## TaKO3 in No. 148
PET-OMat-S (machine-learned potential) results
energy relative to the Pm-3m phase: 15.99 meV per atom

## CuIr3 in No. 123
r²SCAN results
in-plane ρλ product: 6.021 10⁻¹⁶ Ω m²
out-of-plane (c-axis) ρλ product: 7.914 10⁻¹⁶ Ω m²

## TaCoPtZn in I-4m2
r²SCAN results
D(E) averaged from about 0.2 eV below to about 0.2 eV above EF: 0.302 states/eV per atom
Fermi velocity averaged over the Fermi surface: 2.691 10⁵ m/s

## zinc-blende Si0.5Ge0.5 in No. 216, uniaxially strained by +3.6% along [001], zero transverse strain
DD-RSH-CAM results
computed smallest valence-to-conduction band gap at the same k-point: 1.879 eV

## V4SiTe8 in No. 216
r²SCAN results
remark: doubtful; without LO-TO splitting
highest optical phonon frequency at Γ: 292 cm^-1

## ZrS3 in No. 11, uniaxially strained by +2.25% along [100], zero transverse strain
GFN1-xTB (tight binding) results
remark: doubtful: it relaxed to a cell whose proportions differ from the given one's by over 8%; without LO-TO splitting
highest optical phonon frequency at Γ: 497 cm^-1
expt.: unstrained ZrS3 (P21/m): highest zone-centre phonon = 529 cm⁻¹ (298 K, Ag mode, Raman)

## KHTe in No. 11
r²SCAN results
hole conductivity effective mass (directional harmonic mean): 0.748 m0
G_VRH: 5.16 GPa
E_VRH: 13.52 GPa
Poisson's ratio (Hill): 0.310
polycrystalline longitudinal sound velocity: 2.484 km/s

## Sn2Ca in No. 164, under uniaxial strain of +1.5% in the [11-20] direction
PET-OMat-S (machine-learned potential) results
remark: without LO-TO splitting
highest optical phonon frequency at Γ: 149 cm^-1

## B2Ga2Al3As7 in No. 160
r²SCAN results
E_form: -0.25 eV per atom

## ZrTa2W in P4/mmm
PBEsol results
mass density: 14.60 g/cm³
⟨dNN⟩: 2.817 Å
unit cell dimension a: 3.236 Å
length of lattice vector c: 6.919 Å
average of the 13 shortest interatomic distances from the Ta site: 3.001 Å

## Y3SrSi4 in No. 8
r²SCAN results
atomic volume: 23.0 Å³/atom

## Ga4SrSe7 in No. 15
MACE-MPA-0+D3(BJ) (machine-learned potential) results
G_VRH: 12.73 GPa
E_VRH: 33.41 GPa
Poisson's ratio (Hill): 0.312
polycrystalline longitudinal sound velocity: 3.182 km/s
speed of sound (shear waves, polycrystal): 1.662 km/s
θD from elastic constants: 183.2 K

## OsSb2 in Pnnm
PBEsol results
bulk modulus: 144 GPa

## CdZn3Be2SeS3Te2 in No. 1
r²SCAN results
ω_max(Γ) of the simulation cell: 514.8 cm^-1
ΔH_mix relative to Be2Zn3CdSe4Te2 (P1) and Be2Zn3CdS4Te2 (P1): 9.901 meV per atom

## ordered In0.5Al0.5S in No. 46
PBEsol results
bulk modulus: 35 GPa

## Al2Ag2SeS3 in No. 5
r²SCAN results
ω_max(Γ) of the simulation cell: 437.4 cm^-1
ΔH_mix relative to AgAlSe2 (I-42d) and AgAlS2 (I-42d): 3.283 meV per atom